First-principles data

[r2SCAN meta-GGA] KNaSr4Ti4Ta2N12 (P4/nmm): equilibrium crystal shape (ECS) flatness = 5.8, Wulff area fraction of the main facet family = 74 %, mean specific surface energy of the Wulff polyhedron = 0.47 J/m2, 5 nm particle formation energy = -1.311 eV/atom
[r2SCAN meta-GGA] MgTi₂N₃ (No. 193): equilibrium crystal shape (ECS) flatness = 1, Wulff area fraction of the main facet family = 44 %, mean specific surface energy of the Wulff polyhedron = 1.95 J/m2, 5 nm particle formation energy = -1.442 eV/atom, sphericity of the Wulff shape = 0.94
[r2SCAN meta-GGA] V₁₄Cd₃C₇ (No. 160): equilibrium crystal shape (ECS) flatness = 4.51, Wulff area fraction of the main facet family = 70 %, mean specific surface energy of the Wulff polyhedron = 1.13 J/m2, 5 nm particle formation energy = -0.289 eV/atom